First-principles data

We ran HSE on rhombohedral BaNi2Si (barium nickel silicide) [R3m] and found that its calculated energy band gap is 0.00 eV.
When monoclinic CrSeBr (chromium selenide bromide) [C2/m] (120° magnetic spiral) is calculated with GGA-PBEsol, the highest spin magnetic moment among all atomic sites is 3.114 μB and the ΔE relative to the FM-initialised state is 101.1 meV per Cr atom.
We ran PBEsol+DMFT on rhombohedral TiRhCoGe (titanium rhodium cobalt germanide) [R3m] and found that its maximum long-time d-shell magnetic moment in the paramagnetic phase is 0.966 μB, its largest instantaneous d-shell magnetic moment is 1.557 μB and its quasiparticle mass enhancement is 2.653.
We ran r2SCAN+rVV10 on cubic Rb2CoF6 (rubidium cobalt fluoride) [Fm-3m] (uniaxially strained by -1.2% along [001]) and found that its magnetic moment per atom is 0.56 μB per atom.